Task: estimate the r2SCAN, harmonic result for BiSr3RbO6 (#167) (element: Sr).
Answer: root-mean-square displacement of Sr along one axis at 298 K by r2SCAN 0.103 Å